First-principles data

Calculations on the gas-phase dissociative ionization e⁻ + ZnMe(hfac) → Zn(hfac) + CH3⁺ + 2 e⁻ (hfac: hexafluoroacetylacetonato) with ωB97M-V//ωB97X-D3(BJ) (remark: not checked against measurements) yield a thermochemical threshold energy at 0 K of 12.94 eV.

Calculations on the dipolar dissociation (DD) channel e⁻ + NbF5(AsH3) → F⁻ + [NbF4(AsH3)]⁺ + e⁻ (gas phase) with r²SCAN-D4//ωB97X-D3(BJ) (remark: not checked against measurements) yield a thermochemical threshold energy at 0 K of 9.40 eV.

Calculations on the SbH2⁺ + I + 2e⁻ channel in electron ionization of gaseous SbH2I with PBE0-D3(BJ)//ωB97X-D3(BJ) (remark: not checked against measurements) yield a thermochemical threshold energy at 0 K of 10.89 eV.

With PBE0-D3(BJ)//ωB97X-D3(BJ), we obtain for the gas-phase dissociative ionization e⁻ + GaMeBr2 → GaMeBr + Br⁺ + 2 e⁻ (remark: not checked against measurements) a thermochemical threshold energy at 0 K of 15.50 eV.

Calculations on dissociative electron capture by CoF2(OH) in the gas phase giving CoF2 + OH⁻ with PBE0-D3(BJ)//ωB97X-D3(BJ) (remark: not checked against measurements) yield a thermochemical threshold energy at 0 K of 0.54 eV.

With B2GP-PLYP-D3(BJ)//ωB97X-D3(BJ), we obtain for the gas-phase dissociative ionization e⁻ + AlMe3(py) → AlMe3 + pyridine⁺ + 2 e⁻ (py: pyridine) (remark: not checked against measurements) a thermochemical threshold energy at 0 K of 10.26 eV.

Calculations on the gas-phase dissociative ionization e⁻ + InH(OMe)2 → In(OMe)2⁺ + H + 2 e⁻ with r²SCAN-D4//ωB97X-D3(BJ) (remark: not checked against measurements) yield a thermochemical threshold energy at 0 K of 10.19 eV.

Calculations on the gas-phase dissociative ionization e⁻ + CH3CHFCH3 → iPr + F⁺ + 2 e⁻ (parent molecule: 2-fluoropropane) with PBE0-D3(BJ)//ωB97X-D3(BJ) yield a thermochemical threshold energy at 0 K of 22.16 eV.

With ωB97M-V//ωB97X-D3(BJ), we obtain for dissociative electron capture by WCl5(OH) in the gas phase giving WCl5 + OH⁻ (remark: not checked against measurements) a thermochemical threshold energy at 0 K of 0.99 eV.

Calculations on the GeBrI2⁺ + Br + 2e⁻ channel in electron ionization of gaseous GeBr2I2 with B2GP-PLYP-D3(BJ)//ωB97X-D3(BJ) (remark: not checked against measurements) yield a thermochemical threshold energy at 0 K of 10.65 eV.

With ωB97M-V//ωB97X-D3(BJ), we obtain for the gas-phase dissociative electron attachment e⁻ + disilazane → SiH3NH⁻ + SiH3 (remark: not checked against measurements) a thermochemical threshold energy at 0 K of 2.67 eV.

Calculations on the gas-phase dissociative electron attachment e⁻ + Ni(CO)3(PMe3) → Ni(CO)2(PMe3)⁻ + CO with B2GP-PLYP-D3(BJ)//ωB97X-D3(BJ) (remark: not checked against measurements; the double hybrid and the other functionals disagree; spin-contaminated) yield a thermochemical threshold energy at 0 K of 2.69 eV.